Calculated properties

[r2SCAN+rVV10] C4H4O4 (#7): bulk-to-shear modulus ratio = 2.17, longitudinal wave speed c_L = 4.14 km s⁻¹, transverse speed of sound = 2.21 km s⁻¹, mean acoustic wave velocity = 2.47 km s⁻¹, Debye temperature (Θ_D) = 354 K, minimal lattice thermal conductivity (k_min) = 1.1 W/m-K
[r2SCAN+rVV10 shifted to the HSE06 gap] CeSe4Cl6 (#2): computed onset energy in excess of the band gap E_g = 0.21 eV, direct absorption onset at α = 10 μm⁻¹ = 2.39 eV, coefficient of direct absorption for 589 nm light = 0.00 per μm, theoretical maximum power conversion efficiency of a 0.5 μm thick solar cell from direct absorption = 14.1 %
[r2SCAN+rVV10] Ba2MgThS5 (Cmc21): occupied S 3p band centre relative to the VBM = -1.35 eV
[r2SCAN meta-GGA] AlRhHf (#62): mean Bader basin volume V_Bader of Hf = 14.2 Å3, mean Bader basin volume V_Bader of Rh = 28.1 Å3, mean Bader basin volume V_Bader of Al = 8.2 Å3